With r²SCAN+rVV10, we obtain for AlGa3N4(010) [Cm] [wurtzite (11-20)] on top of Bi2MoO6(120) [Pca21] a work of separation of 1.24 J/m2, a closest atomic contact across the interface of 1.78 Å and an interface dipole potential step ΔV of 0.248 eV.